Simulation summary

| Compound | Space group | Case | Theory | Remark | EA [eV] |
|---|---|---|---|---|---|
| In2STe2(100) | Imm2, no. 44 | d_slab = 4.4 Å | EV93 | - | 3.28 |
| PbBiO2Cl | Cmcm | (110) surface, 20.4 Å film | PBEsol | - | 3.31 |
| ordered W0.4Mo0.6S1.8Se0.2 | - | neutral S monovacancy (site 8 of 9) in a sheet, 30 atoms per supercell | optPBE-vdW | doubtful | 4.81 |
| In3P2As(100) | Pmn21, no. 31 | d_slab = 8.4 Å | r²SCAN | - | 3.89 |
| ZrS2(100) | P21/m, no. 11 | d_slab = 9.6 Å | EV93 | - | 4.33 |
| CaFAt | - | two-dimensional (2D) nanosheet | PBEsol | - | 2.46 |
| KAsF6(010) | C2/m, no. 12 | d_slab = 7.7 Å | HSE06 | - | 3.01 |
| Al4N2PAs(11-20) | P3m1, no. 156 | d_slab = 7.0 Å | LDA | - | 3.77 |
| ordered Ga0.2Al0.8P0.2As0.8(100) | Imm2, no. 44 | d_slab = 6.0 Å | HLE17 | - | 5.51 |
| HfNiGe(110) | F-43m, no. 216 | d_slab = 12.3 Å | PBEsol | - | 4.08 |
| SnGe | P63/mmc | (0001) surface, 14.1 Å film, hydrogen-capped | LDA | - | 4.22 |
| half-Heusler TiIrAs(110) | - | d_slab = 10.4 Å | r2SCAN+SOC | - | 4.21 |
| BeZnS2(110) | I-42d, no. 122 | d_slab = 3.6 Å | r²SCAN | - | 2.51 |
| Ga4AlN2P3(11-20) | R3m, no. 160 | d_slab = 5.4 Å | HSE06 | - | 4.20 |
| CuS2C2O6F6 | P-1, no. 2 | two-dimensional (2D) nanosheet, 1L | r2SCAN+D3(BJ) | - | 5.92 |
| ordered In0.6Al0.4As0.8Sb0.2(010) | Imm2, no. 44 | d_slab = 4.3 Å | PBEsol+D3 | - | 3.51 |
| ordered Mg0.5Cd0.5S0.5Se0.5(110) | P4/mmm, no. 123 | d_slab = 16.3 Å | HSE06 | - | 4.53 |
| YSO(110) | Cmce, no. 64 | d_slab = 5.1 Å | HSE06 | - | 2.07 |
| CuAlTe2 | Pm, no. 6 | two-dimensional (2D) nanosheet, 3-layer stack | rVV10 | - | 3.79 |
| SrMg2As2(11-20) | P-3m1, no. 164 | d_slab = 4.4 Å | PBEsol | - | 2.97 |
| MnAsSe | - | (001) surface slab, film thickness ~8 Å, plane indexed on the ordered lattice, Bi replacing the outermost As atoms | v2-sregTM | doubtful | 4.32 |
| ordered PbCdS1.5Te0.5(010) | Cm, no. 8 | d_slab = 10.2 Å | r²SCAN | - | 3.75 |
| Ag2HgGeS3Te(010) | Cm, no. 8 | d_slab = 4.0 Å | mBEEF | - | 4.09 |
| Al3B5N5P3 | Cm, no. 8 | two-dimensional (2D) nanosheet, 1L | r2SCAN+D3(BJ)-ATM | doubtful | 3.88 |
| ScTeI | P3m1, no. 156 | two-dimensional (2D) nanosheet, 2-layer stack | r2SCAN+D3(BJ) | doubtful | 3.61 |
| TiSn3S7Se | Pm | sheet, 2 layers | HSE06+D3 | doubtful | 5.67 |
| Zr2Pt3Se10 | C2/m, no. 12 | two-dimensional (2D) nanosheet, 1L | r2SCAN+D3(BJ) | - | 4.61 |
| SnO2 | - | In substituting for Sn in a sheet, 1 in 12 | HSE06 | - | 8.61 |
| Rb2VCl3F(100) | Immm, no. 71 | d_slab = 6.3 Å | HISS | not the ground state | 1.28 |
| Ba2SrS3 | Immm | (100) surface, 11.0 Å film | r²SCAN | - | 1.78 |
| Y2AuP2O(110) | C2/m, no. 12 | d_slab = 3.8 Å | r²SCAN | - | 4.36 |
| MgSnSi2O6 | R3, no. 146 | two-dimensional (2D) nanosheet, 1L | r2SCAN-L | doubtful | 0.68 |